Simulation summary

Sc₇Ga₂Te₂ (space group #44) / GGA-PBEsol / bulk modulus B 75 GPa
InTe₅ (space group #8), (101̄) surface / r²SCAN+rVV10 (remark: perhaps lowered by a distortion) / γ_surf 0.28 J m⁻²
Ba3Mn2O8 (space group R-3m) / r²SCAN / phonon mean-free-path at a normalised accumulated thermal conductivity of 0.5 at room temperature (Peierls–Boltzmann equation, r²SCAN) 2.9 nm / four-phonon contribution to the total scattering rate of heat-carrying phonons at room temperature (BTE, r2SCAN) 35.8 % / fraction of bulk lattice thermal conductivity retained at a grain size of 50 nm at room temperature (r2SCAN) 86.9 %
Ag₂AlBSe₄ (space group #82) / an optimally tuned hybrid (PBE-based) / tuned short-range exact-exchange mixing parameter 32.7 % / spread of the WF selected for tuning 2.50 Å²
tetragonal strontium hafnate, (100) surface / r²SCAN / γ_surf 1.38 J m⁻²
GaSiO₃ (space group #88) / r²SCAN with the gap of HSE06, with independent particles / largest principal refractive index at 532 nm 1.72
arsenic dioxide (space group #62) / HSE06+D3 / calculated electronic band gap 5.64 eV
Y2FeCrO6 (space group P21/c), (010) surface / r²SCAN / γ_surf 1.50 J m⁻²
Na5Pd2Tl5 (space group C2/m) / r²SCAN / E_form -0.13 eV/atom
BiAsTe3 (space group P21/m) / HSE / calculated electronic band gap 0.87 eV
BaSn₃O₄ (space group #190) / r²SCAN / r2SCAN electronic dielectric constant 5.50
defect chalcopyrite zinc gallium telluride / r²SCAN / ε_s 11.6
Ni₄V₂O₉ (space group #165) / r²SCAN+U / maximum local moment m_max 1.66 μB / saturation magnetization 0.00 T / FM stabilisation energy against the most favourable competing order -9 meV per magnetic atom
Ca₂Al₃ (space group #166), spin-orbit: if heavy / isotropic Eliashberg theory in r²SCAN / superconducting transition temperature from isotropic Eliashberg theory 0.0 K
MgZr₆Sn (space group #187) / r²SCAN / bulk modulus B 95 GPa
Ca2AgGa3 (space group Cm) / r²SCAN / density ρ 5.13 g/cc / decomposition energy ΔE_d (compound minus competing phases) 10 meV atom⁻¹ / atomisation energy per atom 3.12 eV/atom / density of states at the Fermi level 0.42 per eV per atom
Hf₃SnO₈ (space group #3), carriers: holes / HSE06 with spin-orbit coupling where it matters, at 300 K / hole density-of-states effective mass (HSE06) 5.76 m_e
sodium niobate (space group #62) / r²SCAN / E_form -2.73 eV/atom [experimental value: NaNbO3 (Pbcm): formation enthalpy -1315.9 kJ/mol (298 K)]
YAlTeO₆ (space group #163) / Boltzmann equation in r²SCAN / relative coherence contribution to the lattice thermal conductivity at room temperature (BTE, r2SCAN) 2.76 % / highest-to-lowest directional ratio of lattice thermal conductivity κ_l at room temperature obtained by solving the BTE with r2SCAN force constants 1.28 / minimum principal component of κ_ph(300 K) from the BTE at the r²SCAN level 9.87 W/mK / mean relative spectral width of the phonon modes at room temperature from Boltzmann transport theory at the r²SCAN level 0.90 % / avg. lattice thermal conductivity (LTC) at room temperature with the r2SCAN meta-GGA 11.68 W/mK
K2TeSe3 (space group P21/c) / r²SCAN+rVV10, harmonic / min. cell-doubling phonon freq. (r2SCAN, imaginary as negative) 10 1/cm / highest Γ-point phonon frequency without LO-TO splitting (r2SCAN) 237 1/cm / r2SCAN wavenumber of the lowest Γ-point optical phonon (negative when imaginary) 16 1/cm / mean phonon wavenumber at the r²SCAN level 114 1/cm / r2SCAN ZPE 21.2 meV atom⁻¹ / upper-to-lower edge frequency ratio of the lowest phonon band gap (r2SCAN, 1 if no gap) 1.37
Hf2Sn (space group Pnma), (010) surface / r²SCAN / work function φ 4.16 eV
Ti₃Al₂O (space group #213), (310) surface / r²SCAN / work function φ 4.04 eV
GaSiTe (space group #166) / DD-r²SCANH with spin-orbit coupling / lowest direct band-to-band transition energy minus band gap in DD-r2SCANH 0.34 eV
indium disilicate (space group #14), (010) surface / r²SCAN / γ_surf 1.08 J m⁻²